First-principles data

## clean Ru(0001), reaction [C2H5O]* + RuCp2 → C5H5* + [C2H5O]Ru(C5H5) (RuCp2 = bis(cyclopentadienyl)ruthenium) at a full inhibitor layer of ethanol (bound by EtOH → C2H5O* + ½ H2; 5.7 per nm²), less one molecule per cell,, A = 1.57 nm² per cell
r2SCAN+rVV10 results
remark: not checked against measurements; the separated products may be too high
reaction energy (from the separated reactants to the separated products): 1.42 eV

## non-crystalline Al2SiO5, reaction Al-O + HF → Al-F + H-O of one molecule with one Al-O bond, for one representative 1.8 Å Al–O bond, attacked Al coordinated by 4 O, leaving O by 3 Al, at 123° and 127° to the breaking bond
r2SCAN+rVV10 results
remark: this method missed its lab check on reaction energies; a learned potential made the glass; other bonds change too; the search is unsure in glasses with a metal; the molecule falls apart with no barrier; the attacked bond doesn't fully break
reaction energy (from the free gas and the empty glass, negative if favourable): 0.00 eV

## reaction Al(CH3CH(CH2)CH3)(EtCp)* → Al(CH3CH(CH2)CH3)* + (EtCp)* on Al/Co-terminated CoAl(110)
r2SCAN+rVV10//rev-vdW-DF2 results
remark: this method puts whole depositions too far uphill; the program warned about an electronic state; the slab's lower magnetic state isn't used
reaction energy (each species adsorbed separately): 0.15 eV

## amorphous SiO2 with 4.1 OH per 100 Å² of surface, reaction [CH3O3S]* + HfCp(NMe2)3 → NMe2* + [CH3O3S]Hf(C5H5)(NMe2)2 (HfCp(NMe2)3 = (cyclopentadienyl)tris(dimethylamido)hafnium) at a full inhibitor layer of methanesulfonic acid (bound by MeSO3H + OH* → CH3SO3* + H2O; 3.4 per nm²), A = 1.45 nm² per cell
r2SCAN+rVV10 results
remark: not checked against measurements; one patch of a glass that a learned potential made; the slab has a lower form
reaction energy (from the separated reactants to the adsorbed products): -1.45 eV
reaction energy (from the separated reactants to the separated products): -0.54 eV

## reaction C6H6* → cyclo[CCHCHCHCHCH]* + H* on Si-terminated C49-TiSi2(021) (axes a < c < b)
r2SCAN+rVV10//rev-vdW-DF2 results
remark: not checked against measurements
reaction energy (each species adsorbed separately): -0.51 eV

## H-terminated Si(111) (one H per surface Si atom), etch step (*Si)3SiH + F(g) → (*Si)3Si• + HF(g) (F• taking H), simulation cell of 1.15 nm²
RPBE//r2SCAN+rVV10 results
remark: not checked against measurements
reaction energy (from the separated reactants to the separated products): -2.60 eV
reaction energy (from the separated reactants to the adsorbed products, before desorption): -2.63 eV
desorption energy of the gaseous product: 0.03 eV

## loss of one Cl atom from adsorbed SiCl3OH to the surface, forming SiCl2OH* and Cl*, on Si-terminated Mo3Si(110)
RPBE//rev-vdW-DF2 results
remark: not checked against measurements
reaction energy (each species adsorbed separately): -0.66 eV

## CHNH2* → NH2* + CH* on Al/Ir-terminated IrAl(110)
optB88-vdW//rev-vdW-DF2 results
remark: not checked against measurements
reaction energy (each species adsorbed separately): 0.28 eV